formula  space group  case  theory  result
osmium (Os)  P63/mmc  substitutional Fe  RPBE on r²SCAN geometries  magnetic moment of Fe 1.31 μB
rhenium (Re)  P63/mmc  vacancy-mediated Fe diffusion, Re-site substitutional–vacancy pair, vacancy also on the Re site  PBEsol on r²SCAN geometries  magnetic moment of Fe (in the lowest state) 0.17 μB
titanium carbide (TiC)  Fm-3m  Fe-on-C substitution  PBEsol on r²SCAN geometries  magnetic moment of Fe 0 μB